Calculated properties

compound & space group & method & result \\
\hline
thallium antimony ditelluride (TlSbTe$_{2}$) & P6$_{3}$/mmc & HSE06 with spin-orbit coupling & E$_{g}$(HSE06) − E$_{g}$(HSE06+SOC) 0.17 eV \\
HNa$_{3}$Se$_{2}$ & R3c & r2SCAN & ΔH$_{f}$ -0.95 eV per atom \\